PET-OMat-S (machine-learned potential) run on hexagonal HfMo2N3 (P6_3/mmc, no. 194) finished: total-energy difference E − E(ordered P-6m2) = -4.274 meV per atom
vdW-DF-cx run on trigonal NbSnS2Se2 (P3m1, no. 156) (remark: doubtful: it includes the strain energy of another functional's geometry) finished: E_form = -0.75 eV/atom
PBE run on trigonal HfSn2O6 (P-3m1, no. 164) finished: calculated minimum vertical band gap = 2.171 eV
MACE-MPA-0 (machine-learned potential) run on orthorhombic ordered Cd0.5Zn0.5Se0.5S0.5 (Pmm2, no. 25) finished: mean atomic volume = 24.8 A^3/atom
PBE run on tetragonal La2CdS4 (I-42d, no. 122), lattice fixed to that of La2CdSe4 finished: mean nearest-neighbour (NN) spacing = 2.690 Å, average of the 4 shortest interatomic distances from the S site = 2.852 Å
PBEsol run on Sc4In3YN8 (Pm), -1.6% biaxial strain in the (001) plane (remark: doubtful) finished: CBM effective mass = 0.40 mₑ
PET-OMAD-S (machine-learned potential) run on tetragonal Co2HfSi2 (I4/mmm, no. 139), +1.6% uniaxial deformation along [001] finished: mean atomic volume = 13.1 A^3/atom
WC run on tetragonal BiOI (P4/nmm, no. 129), +1.6% equibiaxial strain in (001), other strain components zero finished: calculated band gap = 1.37 eV; vs measured: unstrained BiOI (P4/nmm): band gap = 1.76 eV